DFT results

Crystal & Symmetry & Case & Functional & Result \\
\hline
ZrBeB (zirconium beryllium boride) & No. 194 & spin-orbit: if heavy & r²SCAN & line resistivity at 8 nm linewidth and 300 K (square cross-section, r2SCAN with any spin-orbit coupling correction) 24.5 micro-ohm cm \\
Sc$_{3}$Ga$_{4}$O$_{10}$ (scandium gallium oxide) & No. 166 & spin-orbit: if heavy & r²SCAN & line resistivity at 8 nm linewidth and 300 K (square cross-section, r2SCAN with any spin-orbit coupling correction) 79.8 micro-ohm cm \\
LiCu2O3 & Pmmn & spin-orbit: if heavy & r²SCAN & line resistivity at 8 nm linewidth and 300 K (square cross-section, r2SCAN with any spin-orbit coupling correction) 7.6 micro-ohm cm \\
Li-Pd-Ga compound LiPdGa & No. 164 & spin-orbit: if heavy & r²SCAN & line resistivity at 8 nm linewidth and 300 K (square cross-section, r2SCAN with any spin-orbit coupling correction) 16.2 micro-ohm cm \\
B2 CaPd & - & spin-orbit: if heavy & r²SCAN & line resistivity at 8 nm linewidth and 300 K (square cross-section, r2SCAN with any spin-orbit coupling correction) 19.3 micro-ohm cm \\
Zr2Ag5B2 & P-3m1 & spin-orbit: if heavy & r²SCAN & line resistivity at 8 nm linewidth and 300 K (square cross-section, r2SCAN with any spin-orbit coupling correction) 23.2 micro-ohm cm \\
Pd5Zn2 & I4/mmm & spin-orbit: if heavy & r²SCAN & line resistivity at 8 nm linewidth and 300 K (square cross-section, r2SCAN with any spin-orbit coupling correction) 11.2 micro-ohm cm \\
NaSr$_{2}$C$_{6}$S$_{2}$ & No. 160 & spin-orbit: if heavy & r²SCAN & line resistivity at 8 nm linewidth and 300 K (square cross-section, r2SCAN with any spin-orbit coupling correction) 19.9 micro-ohm cm \\
La$_{2}$SiAs & No. 63 & - & r²SCAN & line resistivity at 8 nm linewidth and 300 K (square cross-section, r2SCAN with any spin-orbit coupling correction) 65.7 micro-ohm cm; τ$_{Drude}$(300 K) 13.0 fs; Ziman resistivity ρ$_{e}$-ph at T = 77 K (r²SCAN plus SOC correction, if any) 10.75 micro-ohm cm; unscreened plasma frequency ω$_{p}$ from the r²SCAN functional 2.34 eV; phonon-limited TCR at 300 K (r2SCAN, including any SOC correction) 0.363 % per K; maximum-to-minimum directional resistivity ratio from r2SCAN with any spin-orbit coupling correction 2.59 \\
CaSc$_{4}$B$_{4}$ON$_{2}$ & No. 156 & - & r²SCAN & line resistivity at 8 nm linewidth and 300 K (square cross-section, r2SCAN with any spin-orbit coupling correction) 28.9 micro-ohm cm; electron Drude lifetime τ$_{D}$ at T = 300 K from r2SCAN, with spin–orbit correction if any 23.0 fs; Ziman resistivity ρ$_{e}$-ph at T = 77 K (r²SCAN plus SOC correction, if any) 0.66 micro-ohm cm; plasma frequency ω$_{p}$ (r²SCAN, with any spin-orbit correction) 3.01 eV; phonon-limited TCR at 300 K (r2SCAN, including any SOC correction) 0.539 % per K; ratio of the resistivity along the least conductive direction to that along the most conductive 260.78 \\
Co$_{3}$Ge$_{2}$Si & No. 174 & spin-orbit: if heavy & r²SCAN & line resistivity at 8 nm linewidth and 300 K (square cross-section, r2SCAN with any spin-orbit coupling correction) 4.2 micro-ohm cm \\
Ti$_{2}$O (titanium oxide) & No. 60 & spin-orbit: if heavy & r²SCAN & line resistivity at 8 nm linewidth and 300 K (square cross-section, r2SCAN with any spin-orbit coupling correction) 48.7 micro-ohm cm \\
Ca-Cu-Ga compound CaCu$_{2}$Ga & No. 194 & spin-orbit: if heavy & r²SCAN & line resistivity at 8 nm linewidth and 300 K (square cross-section, r2SCAN with any spin-orbit coupling correction) 12.5 micro-ohm cm \\
Sc$_{3}$B$_{3}$N & No. 63 & spin-orbit: if heavy & r²SCAN & line resistivity at 8 nm linewidth and 300 K (square cross-section, r2SCAN with any spin-orbit coupling correction) 23.4 micro-ohm cm \\
Nb-V-Tc compound NbVTc$_{2}$ & No. 225 & spin-orbit: if heavy & r²SCAN & line resistivity at 8 nm linewidth and 300 K (square cross-section, r2SCAN with any spin-orbit coupling correction) 31.2 micro-ohm cm \\
Sc$_{4}$O$_{5}$ (scandium oxide) & No. 87 & spin-orbit: if heavy & r²SCAN & line resistivity at 8 nm linewidth and 300 K (square cross-section, r2SCAN with any spin-orbit coupling correction) 30.2 micro-ohm cm \\